r²SCAN gives Bi migration by the vacancy mechanism in PtAl2 (Fm-3m) (on Al's site, paired with a vacancy of Al) (remark: not checked against measurements; activation energies built on it missed their lab check) a barrier to long-range 3D migration of 1.05 eV and a highest saddle-point energy for solute jumps, relative to the most stable solute–vacancy pair of 1.00 eV.
optB86b-vdW on r²SCAN geometries gives gallium diffusion by exchange with a vacancy in vanadium(III) nitride (P-6m2, hexagonal) (on N's site, paired with a vacancy of N) (remark: not checked against measurements; a structure wasn't relaxed in its final electronic state; an upper bound; activation energies built on it missed their lab check) an Em in the (001) plane of 3.15 eV, an upper bound on the migration barrier for three-dimensional diffusion of 4.34 eV and a highest saddle-point energy for solute jumps, relative to the most stable solute–vacancy pair of 1.07 eV.
RPBE on r²SCAN geometries gives Na migration by the vacancy mechanism in IrO2 (P42/mnm) (on Ir's site, paired with a vacancy of Ir) (remark: not checked against measurements; a structure wasn't relaxed in its final electronic state; a saddle isn't fully relaxed; activation energies built on it missed their lab check) a migration energy along [1-10] of 3.55 eV, an in-plane (1-10) migration barrier, upper bound of 3.88 eV, an upper bound on the migration barrier for three-dimensional diffusion of 4.20 eV and a highest saddle-point energy for solute jumps, relative to the most stable solute–vacancy pair of 1.51 eV.
r²SCAN gives diffusion of the Al self-interstitial along the (10-14) twin boundary in corundum Al2O3 (charge +3) (remark: this method missed its lab check; no finite-size charge correction; the two grains differ in potential) a migration barrier along [-12-10] of 2.35 eV, a migration barrier along [-2021] of 2.02 eV and a minimum migration barrier over directions, relative to the bulk value of 0.61 eV.
optB86b-vdW on r²SCAN geometries predicts that vanadium interstitial migration in dinickel silicide (Pnma, orthorhombic) (axes b < a < c) (remark: not checked against measurements) has a migration energy along [010] of 1.08 eV, a barrier to long-range 3D migration of 1.40 eV and a solution energy at the highest saddle point, relative to bulk V of 4.38 eV.
PBEsol on r²SCAN geometries gives vanadium diffusion by exchange with a vacancy in zirconium (P6_3/mmc, hexagonal) (on Zr's site, paired with a vacancy of Zr) (remark: not checked against measurements) an Em in the (001) plane of 0.68 eV, an upper bound on the migration barrier for three-dimensional diffusion of 0.77 eV, a highest saddle-point energy for solute jumps, relative to the most stable solute–vacancy pair of 0.68 eV and a vacancy–solute binding energy, positive for attraction of 0.03 eV.
PBEsol on r²SCAN geometries predicts that sodium diffusion by exchange with a vacancy in niobium(III) nitride (P-6m2, hexagonal) (on Nb's site, paired with a vacancy of Nb) (remark: not checked against measurements; a structure wasn't relaxed in its final electronic state; activation energies built on it missed their lab check) has an Em in the (001) plane of 2.63 eV, an upper bound on the migration barrier for three-dimensional diffusion of 3.79 eV and a highest saddle-point energy for solute jumps, relative to the most stable solute–vacancy pair of 0.69 eV.
r²SCAN gives rhodium diffusion by exchange with a vacancy in hafnium(IV) carbide (Fm-3m, cubic) (on Hf's site, paired with a vacancy of Hf) (remark: not checked against measurements; a lower path may be missing; activation energies built on it missed their lab check) a barrier to long-range 3D migration of 4.77 eV and a highest saddle-point energy for solute jumps, relative to the most stable solute–vacancy pair of 3.53 eV.
r²SCAN gives Sn migration by the vacancy mechanism in Os (P63/mmc) (on Os's site, paired with a vacancy of Os) (remark: not checked against measurements) an Em in the (001) plane of 3.44 eV, an upper bound on the migration barrier for three-dimensional diffusion of 3.59 eV, a highest saddle-point energy for solute jumps, relative to the most stable solute–vacancy pair of 1.12 eV and a vacancy–solute binding energy, positive for attraction of 0.88 eV.
r²SCAN predicts that zinc interstitial migration in molybdenum mononitride (Pnma, orthorhombic) (axes b < c < a) (remark: not checked against measurements; the perfect host can distort, which makes this less sure) has a migration energy along [010] of 1.58 eV, an Em in the (100) plane of 1.72 eV, a barrier to long-range 3D migration of 1.97 eV and a solution energy at the highest saddle point, relative to bulk Zn of 9.36 eV.
optB86b-vdW on r²SCAN geometries predicts that magnesium diffusion by exchange with a vacancy in divanadium nitride (P-31m, trigonal) (on V's site, paired with a vacancy of V) (remark: not checked against measurements; activation energies built on it missed their lab check) has an Em in the (001) plane of 2.72 eV, an upper bound on the migration barrier for three-dimensional diffusion of 2.72 eV and a highest saddle-point energy for solute jumps, relative to the most stable solute–vacancy pair of 1.39 eV.
GGA-PBEsol gives diffusion of the pair of substitutional Si and a vacancy on Al sites along the Σ5 (310)[001] symmetric tilt grain boundary in CsCl-type RhAl (remark: not checked against measurements) a migration barrier along [001] of 1.32 eV, a migration barrier along [1-30] of 3.55 eV, a minimum migration barrier over directions, relative to the bulk value of -0.95 eV and a migration barrier in the easiest direction minus the bulk's, plus the segregation energy of -1.63 eV.